{"compound": "the aqueous cleavage of the Ge-Ge bond of Ge(GeH3)(OH)2-GeH3 (a cluster model of germanium) by HF with HCl", "system": "3 further explicit waters, etchant at 1 mol/L, its parts already together, associative path", "method": "LC-ωPBE-D3(BJ)/SMD//B3LYP-D4", "remark": "this method missed its lab check", "Gibbs free energy of the product complex relative to the separated reactants at 25 °C [kJ mol⁻¹]": -6.7}
{"compound": "the reaction Al(C2H5)3* + IrF6* → Al(C2H5)3F* + IrF5* on Al/Ir-terminated IrAl(110)", "method": "rev-vdW-DF2", "remark": "this method puts whole depositions too far uphill; a bond is so stretched that an adsorbate may be little more than its pieces; the surface itself rearranges", "reaction energy E_rxn, non-interacting separate adsorbates [eV]": -2.72}
{"compound": "bare Cu(111)", "system": "inhibitor layer of butanoic acid (bound by nPrCOOH → C4H7O2* + ½ H2), 1.48 nm² cell", "method": "rev-vdW-DF2//r²SCAN+rVV10", "remark": "r2SCAN+rVV10 missed its lab check on layers' densities and losses", "stepwise reaction energy per added molecule for a coverage increase from 0 to 0.7 molecules/nm² [eV]": -0.63, "stepwise reaction energy per added molecule for a coverage increase from 0.7 to 1.3 molecules/nm² [eV]": -0.71, "stepwise reaction energy per added molecule for a coverage increase from 1.3 to 2 molecules/nm² [eV]": -0.66, "stepwise reaction energy per added molecule for a coverage increase from 2 to 2.7 molecules/nm² [eV]": -0.78, "stepwise reaction energy per added molecule for a coverage increase from 2.7 to 3.4 molecules/nm² [eV]": -0.76, "stepwise reaction energy per added molecule for a coverage increase from 3.4 to 4 molecules/nm² [eV]": -0.70}
{"compound": "splitting of surface-bound NiCl into adsorbed nickel and chlorine atoms on Si-terminated NiSi2(111)", "method": "rev-vdW-DF2", "remark": "this method missed its lab check", "activation barrier relative to the adsorbed reactant [eV]": 1.09}
{"compound": "Σ59 (553)[1-10] symmetric tilt grain boundary in rock-salt HfN", "method": "RPBE", "remark": "not checked against measurements; a lower structure may exist; may depend on the cell's size", "grain-boundary energy, γGB [J/m²]": 1.665}
{"compound": "organosilicate glass (SiCOH) with one methyl group to three Si (modelled as Si30C10O55H30)", "system": "reaction Si-CH3 + HF → Si-F + CH4 of one molecule with one Si-CH3 bond, mean over 3 typical bonds", "method": "r²SCAN+rVV10", "remark": "barely checked against measurements; the glass is a bond-switching model; probably about 0.2 eV too low, to judge by coupled cluster on molecules", "transition-state energy relative to the gas-phase molecule and pristine glass [eV]": 1.38, "E_act with respect to the molecule's most favorable state next to the bond [eV]": 1.86}
{"compound": "amorphous mixed oxide of indium, gallium and zinc in the atomic proportions 10:1:1", "system": "O atom (neighbours Ga at 1.88 Å (which has 4 O), In at 2.05 Å (5 O), Zn at 2.18 Å (5 O), In at 2.22 Å (6 O)), quenched, defect-free, sample ID 4, 1 eV broadening applied, energy calibrant: measured ZnO peak", "method": "r²SCAN with half a core hole", "remark": "such values missed their lab check; a learned potential made the glass", "O K-edge absorption onset at a cross section of 0.25 Mb [eV]": 532.14, "intensity-weighted mean energy of the O K-edge absorption (528–548 eV) [eV]": 538.96, "O K-edge XAS peak position (1st of 2 peaks) [eV]": 535.4, "O K-edge absorption peak energy (2nd of 2 peaks) [eV]": 537.8}
{"compound": "TaN", "space_group": "P-6m2", "system": "free-standing 1.3 nm thick (0001) film, 9 atomic layers, both faces Ta-terminated, 300 K, current along [11-20]", "method": "PBEsol on rescaled r²SCAN geometries", "remark": "not checked against measurements; functionals differ widely on its moments", "ballistic conductance per unit width at E − EF = -0.2 eV [G₀/nm]": 10.4, "ballistic conductance per unit width at E − EF = -0.1 eV [G₀/nm]": 9.95, "ballistic conductance per unit width at E − EF = +0.1 eV [G₀/nm]": 7.17, "ballistic conductance per unit width at E − EF = +0.2 eV [G₀/nm]": 5.89}
{"compound": "OH⁻-mediated Si–N bond scission in the SiCN model cluster Si(NH2)3-N(CH3)2 in water", "system": "with 3 extra explicit water molecules and 1 M etchant, via an associative route", "method": "ωB97M-V/SMD//B3LYP-D4", "remark": "this method missed its lab check; the change with temperature is unreliable; ωB97M-V's Si-N barriers are far below those from measured etch rates", "overall free-energy barrier ΔG‡ (80 °C, largest climb from the reactants or any earlier minimum) [kJ mol⁻¹]": 78.5, "log10 of the Eyring rate constant per bond (s⁻¹) at 80 °C and 1 M etchant": 1.3}
{"compound": "cubic SrTiO3", "space_group": "Pm-3m, no. 221", "system": "F_{i} center, μi = μi(pure element) for every species", "method": "r²SCAN with HSE06 band edges", "remark": "a lower state may be missing; not checked against measurements", "formation energy with the Fermi level at midgap [eV]": -0.77, "q minimizing the formation energy E_f(q) at EF = Eg/2 above the VBM [e]": 1}
{"compound": "Si(100)-(2×1) surface with every surface dimer terminated by one Cl per atom", "system": "etch step (*Si)SiCl3 + *Si-Cl → *Si-*Si + SiCl4(g) (SiCl4 leaving, with a neighbour's Cl; once the site has reacted with 2 Cl2), lateral cell area of 1.18 nm²", "method": "RPBE//r²SCAN+rVV10", "remark": "not checked against measurements; includes the strain of a crowded layer", "ΔE to separated products, best site found [eV]": -3.35, "ΔEr for forming the adsorbed products, before they desorb [eV]": -2.37}
{"compound": "alpha-quartz GeO2", "system": "N_{O} center, q = 0, S = 1/2, approximately C1 symmetry", "method": "r²SCAN on HSE06 geometries", "total spin population on the Ge atoms [electrons]": 0.00, "total spin population on the N atoms [electrons]": 0.91, "total spin population on the O atoms [electrons]": 0.09}
{"compound": "adsorbate-free Mo(110)", "system": "surface Mo atom (bonded to 10 Mo, and to C of the adsorbate; level with the adsorbate-free surface's top heavy atom; one of 2 alike) beside reacted GaEt3 (split into C4H10Ga (on Mo) and C2H5 (on Mo)), coverage 0.89 × 10¹⁴ cm⁻²", "method": "r²SCAN ΔSCF on r²SCAN+rVV10 geometries", "remark": "its lab check passed, but had no case like this; other products may be lower", "BE(Mo 3d5/2) relative to the Fermi edge with single-line experimental calibration [eV]": 227.73, "Mo 3d5/2 chemical shift referenced to the substrate's own Mo 3d5/2 line [eV]": -0.17, "Mo 3d5/2 core-level shift excluding final-state screening, relative to the same line of the substrate [eV]": -0.03, "final-state contribution to the Mo 3d5/2 core-level shift relative to the substrate peak [eV]": -0.14}
{"compound": "an isolated pair of neutral Al and Ir atoms", "system": "lowest electronic state found", "method": "scalar-relativistic r²SCAN", "HOMO eigenvalue at an interatomic distance of 2 Å [eV]": -4.97}
{"compound": "BaAg2Ge2", "space_group": "I4/mmm, no. 139", "system": "relaxed using the r2SCAN functional", "method": "LAK", "G/A (ballistic) across (001) [×10¹⁵ S/m²]": 0.558, "G/A (ballistic) across (100) [×10¹⁵ S/m²]": 0.439, "G/A (ballistic) across (110) [×10¹⁵ S/m²]": 0.432, "G/A (ballistic) across (101) [×10¹⁵ S/m²]": 0.462, "G/A (ballistic) across (111) [×10¹⁵ S/m²]": 0.447}
{"compound": "single Al adatom at an A-type step on Al(111) with Ge in every other edge site", "method": "transition-state theory on r²SCAN+rVV10", "remark": "this method missed its lab check on barriers; the adatom is metastable, as it's lower once it enters or rearranges the surface; the added element's arrangement is assumed", "Γ_edge per path for hops along the step foot at 25 °C [s⁻¹]": 130000, "Γ_edge per path for hops along the step foot at 100 °C [s⁻¹]": 4.5e+06, "Γ_edge per path for hops along the step foot at 250 °C [s⁻¹]": 2.6e+08, "Γ_edge per path for hops along the step foot at 400 °C [s⁻¹]": 2.4e+09}
{"compound": "amorphous mixed oxide of indium, gallium and zinc in the atomic proportions 1:1:2", "system": "In atom (with a share of the trapped electrons; neighbours O at 2.16, 2.19, 2.30, 2.56 and 2.57 Å; nearest metal Zn at 2.77 Å; 2.01 Å from the defect) at an O vacancy (charge 0; the missing O was bonded to 2 In and 2 Zn; nearest metals Zn at 1.7 Å, In at 2.0 Å, In at 2.1 Å, Zn at 2.4 Å and In at 3.2 Å)", "method": "r²SCAN ΔSCF", "remark": "not checked against measurements; a learned potential made the glass", "core-electron binding energy shift ΔCEBE of In 3d from the In mean in the defect-free film [eV]": -0.14}
{"compound": "H_i in a-In-Ga-Zn-O (In:Ga:Zn = 4:2:3)", "method": "HSE06 (relaxed in HSE06)", "remark": "a learned potential made the glass; not checked against measurements; the RPA puts such levels lower in energy; some of its traps are shallow in r2SCAN, and may ionise in a larger cell", "SD of the (+1/-1) CTL over sites [eV]": 0.22, "standard deviation of the (+1/-1) charge transition level over sites, after any downhill hop in each charge state [eV]": 0.21}
{"compound": "monoclinic HfO2", "system": "C_{O}–F_{i} pair, charge 0, spin 1/2, on the O site with 3 Hf at a mean 2.08 Å, about C1 symmetry, nucleus: O with 4 Hf at 2.11 to 2.26 Å, 2.95 Å from the atom with the most spin", "method": "HSE", "remark": "a lower, rearranged state exists", "¹⁷O A-tensor eigenvalue of smallest magnitude [MHz]": -8.81, "¹⁷O principal hyperfine coupling constant (middle by magnitude) [MHz]": -8.84, "principal component of A(¹⁷O) with the largest absolute value [MHz]": -16.7, "core-polarization contribution to the ¹⁷O isotropic hyperfine coupling constant [MHz]": 1.82}
{"compound": "HfIr3", "space_group": "Pm-3m, no. 221", "system": "relaxed using the r2SCAN functional", "method": "LAK", "mean Fermi velocity vF [×10⁵ m/s]": 6.22}
{"compound": "polar orthorhombic ZrO2 (space group 29) with cation-site Sr at 3.12% and compensating O vacancies on 1.56% of the O sublattice", "system": "(001) film with εxx = εyy = -1% in the film plane, one quasirandom Zr31SrO63 supercell, monodomain, index 1 for the long axis, index 3 for the polarization direction relative to fluorite", "method": "LDA", "remark": "not checked against measurements", "d33,f (clamped film, out-of-plane) [pm/V]": -4.08}
{"compound": "process CH3C(O)OOH + SiF3(CH3) → CH3COOH + SiF3(OCH3) in the aqueous phase", "system": "1 M undissociated species in pure water, implicit solvent only", "method": "LC-ωPBE-D3(BJ)/SMD//B3LYP-D4", "remark": "checked against only a few measurements", "reaction free energy at 25 °C [kJ mol⁻¹]": -309.5}
{"compound": "a-SiO2 (4.1 OH/nm²)", "system": "reaction O-H* + MoCl5 → O-MoCl4* + HCl at a full inhibitor layer of bis(dimethylamino)dimethylsilane (bound by SiMe2(NMe2)2 + H* → SiC4H12N* + C2H7N; 2.1 per nm²), less one molecule per cell,, 1.45 nm² surface unit cell, gas-phase pressure of 10 Pa", "method": "transition-state theory on r²SCAN+rVV10", "remark": "not checked against measurements; one patch of a glass that a learned potential made; the reference layer relaxed to a lower form; the slab has a lower form; with estimated vibrations", "Arrhenius activation energy at 400 °C, relative to the adsorbed state [eV]": 0.83, "log10 of the pre-exponential factor for the reaction from the adsorbed state in s⁻¹ at 400 °C": 13.2, "log10(k/s⁻¹) from the adsorbed state at 400 °C": 7.0, "log10 of the back-reaction rate constant in s⁻¹ at 400 °C": 8.3, "activation energy from the local Arrhenius slope for gaseous product desorption at 400 °C [eV]": 0.21, "lg(A/s⁻¹), desorption of the gaseous product, T = 400 °C": 14.3}
{"compound": "CsCl-type RhBe", "method": "r²SCAN", "remark": "not checked against measurements", "combined area of the spin-up and spin-down Fermi surfaces [Å⁻²]": 55.8, "mean Fermi velocity vF [×10⁵ m/s]": 8.68, "N(EF) [states/(eV atom)]": 0.628}